When a two-dimensional (2D) nanosheet of GaSe is calculated with DFT (PBE), the ionization potential is 5.8 eV.